## Sr3IrIn [No. 59]
r2SCAN results
formation energy from the elements: -0.28 eV per atom